| crystal | space group | case | theory | remark | result |
|---|---|---|---|---|---|
| Ti2InN MAX phase | - | - | r2SCAN+SOC | - | electronic density of states near the Fermi level (within about 0.4 eV) 0.513 states/eV per atom |
| Ti4Pt4Ge3Si | Cm | neutral Pt-on-Ge antisite (site 1 of 3), 36-atom cell | hybrid DFT (HSE06) | doubtful | calculated max. energy gap near E_F 0.654 eV; cell spin magnetic moment 2 μB |